| crystal | space group | system | functional | remark | result |
|---|---|---|---|---|---|
| Sb4SeSTe4 | Pm | - | PET-OMat-S+D3(BJ) (machine-learned potential) | - | volume 30 Å³/atom |
| Y2AgSn | #123 | Pt_Ag, doped with 25% platinum | HISS | - | density of states within about 0.4 eV of the Fermi level 0.472 states/eV per atom |
| In3Ga3Se4Te2 | #8 | 2D sheet, 1 monolayer | r²SCAN+D3(BJ) | - | energy of formation -0.5 eV/atom |
| PdZrMoSe6 | #8 | neutral B_i, 27-atom supercell, elemental reference states | rVV10 | - | defect formation energy 1.4 eV |
| ordered Ta0.5Nb0.5P(010) surface | #7 | 14.1 Å thick film | DFT-r2SCAN | - | electron affinity 3.9 eV |
| Fr8Hg2AsP3 | Pm | - | DFT-PBEsol | doubtful: it relaxed to a cell whose proportions differ from the given one's by over 8% | calculated band gap 0.3 eV |
| Hf2Ge | #140 | - | DFT-r2SCAN | - | energy of formation -0.7 eV/atom |
| NbRh8 | #139 | - | DFT-HSE06 | - | density of states within about 0.2 eV of the Fermi level 0.731 states/eV per atom |
| BaPd5Au7 | Imm2 | - | DFT-r2SCAN | - | lattice constant a 5.508 Å; lattice constant b 9.345 Å; lattice constant c 9.339 Å |
| V2Ir3Al | #123 | In_Al, site fraction 1/4 | DFT-r2SCAN | - | density of states within about 0.4 eV of the Fermi level 0.772 states/eV per atom |
| LiNbCoAl | F-43m | - | DFT-HSE06 | - | lattice constant a 5.885 Å; density 6.052 g/cm³; mean distance to the nearest neighbour 2.548 Å; mean distance from Nb to its 8 nearest neighbours 2.548 Å |
| cubic Zr2C(001) surface | #227 | 9.3 Å thick film | DFT (LDA) | - | work function 3.3 eV |
| arsenopyrite-type RhSb2(001) surface | - | 6.0 Å thick film | PET-OMat-S+D3(BJ) (machine-learned potential) | - | surface energy 1.0 J/m2 |
| In3AlN3P(11-20) surface | #156 | 5.3 Å thick film | CHGNet 0.3.0 (machine-learned potential) | - | surface energy 0.5 J/m2 |
| K8Na3Tl13 | R-3m | neutral K interstitial, 24-atom cell | MS0 | doubtful: the average over energy may be far from the value at the Fermi level itself, and can even change the other way | density of states within about 0.4 eV of the Fermi level 0.302 states/eV per atom |
| PdZn7 | #225 | Mg_Zn (next to 12 Zn), site fraction 1/28 | DFT-PBEsol | - | density of states within about 0.4 eV of the Fermi level 0.259 states/eV per atom |
| BaPd2Au | R-3m | (10-10) surface, 4.0 Å film | MS-B86bl | doubtful: it includes the strain energy of another functional's geometry | surface energy 0.9 J/m2 |
| TaNb2O6(001) surface | #136 | 4.4 Å thick film | DFT-PBEsol | - | calculated band gap 0.0 eV |
| Ba6RhSb2 | #157 | neutral Vac_Sb, simulation box of 27 atoms | DFT-r2SCAN | - | density of states within about 0.4 eV of the Fermi level 0.875 states/eV per atom |
| ordered SnS1.8Se0.2 | #156 | Ge_Sn (site 5 of 5), site fraction 1/15 | rVV10 | - | substitution energy 0.8 eV |
| Ba6Mg6As5PH6 | P31m | - | DFT-HSE06 | - | energy of formation -0.9 eV/atom |
| ordered Cs0.5Rb0.5InO | #8 | neutral H_i, simulation box of 36 atoms | DFT-r2SCAN | - | largest shift of a host atom 0.098 Å |
| InGa2BAs4(010) surface | #8 | 7.8 Å thick film | HSE03 | - | calculated smallest direct gap 1.548 eV |
| La2PdCuGe2 | #187 | neutral Vac_Cu, 24-atom supercell, elemental reference states | MACE-MPA-0 (machine-learned potential) | - | defect formation energy 0.9 eV |